Task: estimate the r2SCAN ΔSCF on r2SCAN+rVV10 geometries result for a surface Hf atom (bonded to 6 O, and to F of the adsorbate; 1.8 Å below the adsorbate-free surface's top heavy atom) beside intact adsorbed TiF4 on HfO$_{2}$ (amorphous, 6.7 surface OH per nm²) (areal coverage of 0.84 per square nanometer) (remark: its lab check passed, but had no case like this; one small patch, and a learned potential made the glass; partly dissociated, with a bond stretched by over 18%; a bond of the surface opens; less sure for a transition metal in a compound).
Answer: hafnium 4f7/2 core-electron binding energy shift (ΔCEBE) from the same level in the substrate 0.69 eV, Hf 4f7/2 initial-state shift vs. the substrate line 0.40 eV and final-state component of the Hf 4f7/2 CLS (referenced to the substrate line) 0.29 eV

Q: What does G0W0@ωB97X-D3(BJ)//ωB97X-D3(BJ) give for gaseous AlCl(NCO) (name: chloro(isocyanato)aluminium) (remark: not checked against measurements)?
A: The vertical ionization energy from occupied level 7 (counted from the HOMO, degenerate levels as one) is 17.3 eV, the vertical ionization energy from occupied level 8 (counted from the HOMO, degenerate levels as one) is 18.6 eV, the vertical ionization energy from occupied level 9 (counted from the HOMO, degenerate levels as one) is 25.2 eV, the vertical ionization energy from occupied level 10 (counted from the HOMO, degenerate levels as one) is 28.9 eV and the vertical ionization energy from occupied level 11 (counted from the HOMO, degenerate levels as one) is 34.1 eV.

Q: What does PBEsol (partly with r2SCAN force constants) + T-matrix and Boltzmann transport give for a Sb-on-Ga substitution in ZnInGaO$_{4}$ in R3m, #160 (ordered model, charge q = 0, n$_{def}$ = 1×10²⁰ cm⁻³) (remark: the same calculation in r2SCAN missed its lab check; the real, disordered material conducts heat much less well)?
A: The mode-averaged phonon-defect scattering rate at 0.5 THz with only the interatomic force constants (IFCs) perturbed is 0.10 ns⁻¹, the mode-averaged phonon-defect scattering rate at 1 THz with only the interatomic force constants (IFCs) perturbed is 2.8 ns⁻¹ and the mode-averaged phonon-defect scattering rate at 1.5 THz with only the interatomic force constants (IFCs) perturbed is 68 ns⁻¹.

Task: estimate the rev-vdW-DF2 result for SiCl$_{4}$ on Si-terminated tetragonal WSi$_{2}$(112) with 4.8 preadsorbed Cl atoms per nm² (surface cell area 1.24 nm²).
Answer: total net Bader charge summed over the adsorbate atoms 0.00 e, ΔΦ$_{ads}$ 0.00 eV and upper end of the adsorbate's harmonic vibrational spectrum 593 1/cm

Task: estimate the r2SCAN on HSE06 geometries result for a Mo-on-Zr substitution in baddeleyite (ZrO$_{2}$) (charge 0, spin 1, about C1 symmetry, nucleus: O with 1 Mo at 2.16 Å and 3 Zr at 2.16 to 2.27 Å, 2.16 Å from the atom with the most spin) (remark: in a test radical the isotropic part was over 25% off the all-electron value).
Answer: ¹⁷O isotropic hyperfine coupling constant -2.59 MHz and anisotropic ¹⁷O hyperfine coupling constant b (A∥ = a + 2b) 1.95 MHz

Task: estimate the r2SCAN+rVV10 result for the removal of one surface atom as AsO(g) on GaAs(110) surface carrying 4.4 adsorbed oxygen atoms per nm², with no adsorbates beforehand (1.35 nm² surface cell) (remark: not checked against measurements; a rebuilt layer, which a real surface needn't reach; an upper bound).
Answer: energy cost of removal at the easiest site found, with any ligands abstracted from the surface 4.30 eV

Task: estimate the HSE06 (partly with r2SCAN force constants) + T-matrix and Boltzmann transport result for a Na-on-C substitution in 4H-SiC in P6$_{3}$mc, #186 (4H polytype, C(h) site, +2 charge state, 1 unpaired electron, off-site Na akin to an interstitial adjacent to a vacancy, no phonon–carrier scattering, directional average) (remark: the same calculation in r2SCAN missed its lab check on dopants that give free carriers; the defect's scattering is probably a little low; leaves out scattering by the defect's spin or reorientation; may not be converged in the phonon mesh; from a small supercell, whose images affect the defect strongly; rough, as a distortion around the defect is nearly unstable).
Answer: lattice thermal conductivity κ$_{L}$ (300 K, 1e17 defects/cm³) 469 W/mK, lattice thermal conductivity at room temperature for a defect concentration of 1 × 10¹⁸ cm⁻³ 447 W/mK, 300 K lattice thermal conductivity at a defect density of 1E19 cm-3 335 W/mK and phonon thermal conductivity at room temperature and a defect density of 1 × 10²⁰ cm⁻³ 140 W/mK

Task: estimate the PBEsol on HSE06 geometries result for the complex formed by a Sc-on-Mg substitution and an O-site vacancy in MgO in Fm$\bar{3}$m, #225 (net charge 0, spin state S = 1/2, defect symmetry ~C2v).
Answer: sum of Mg atomic spin populations 0.23 electrons, sum of O atomic spin populations 0.17 electrons and sum of Sc atomic spin populations 0.60 electrons

Q: What does DD-PBE0 on HSE06 geometries give for the complex formed by a Sn-on-Ga substitution and a Ga-site vacancy in wurtzite GaN (charge 0, spin 1, about Cs symmetry, nucleus: Ga with 4 N at 1.92 to 1.96 Å, 1.92 Å from the atom with the most spin, mean of 2 alike) (remark: the isotropic part lacks core polarization)?
A: The Fermi contact term for ⁶⁹Ga is -49.5 MHz and the axial hyperfine coupling constant b of ⁶⁹Ga (with A∥ = a + 2b) is 0.42 MHz.

Task: estimate the r2SCAN result for an O atom (bonded to 3 Ga; 3.03 Å from the defect) at an O vacancy (charge 0; the missing O was bonded to 2 In and 2 Ga; nearest metals Ga at 1.5 Å, In at 1.8 Å, In at 2.2 Å, Ga at 2.5 Å and Ga at 3.7 Å) in amorphous In-Ga oxide (In:Ga = 1:2) (remark: such values missed their lab check; a learned potential made the glass).
Answer: ¹⁷O QCC (C_Q) 4.15 MHz and EFG asymmetry parameter η 0.52

Task: estimate the PBEsol on r2SCAN geometries result for In migration by the vacancy mechanism in Ni2Si in Pnma (on Ni's site, paired with a vacancy of Ni, axes b < a < c) (remark: the same calculation in r2SCAN missed its lab check).
Answer: extrinsic diffusion activation energy (fixed vacancy concentration) 1.11 eV

Q: What does ωB97M-V//r2SCAN+rVV10 give for SiH2(NEt2)2 adsorbed on bare β-Ga2O3(010) (coverage 0.49 per nm², reacted: split into SiC8H21N2 (on Ga and O) and H (on Ga), 1 Si-H bond opened) (remark: not checked against measurements; the surface is metastable, as it has a lower form; other products may be lower)?
A: The reactive adsorption energy from the gas (negative if exothermic) is -4.04 eV.